## O loss from CH$_{3}$C(O)$_{2}$CHC(CH$_{3}$)O* to give acac* + O* on Mo(110), acac: acetylacetonate
r2SCAN+rVV10//rev-vdW-DF2 results
remark: the same calculation in rev-vdW-DF2 missed its lab check
forward activation barrier from the adsorbed reactant: 0.06 eV